DFT results

Ba2CaNBi in P4/mmm by rSCAN (remark: doubtful: it includes the strain energy of another functional's geometry) → ΔE_mix vs. Pm-3m Ba3NBi and Pm-3m Ca3NBi 64.04 meV atom⁻¹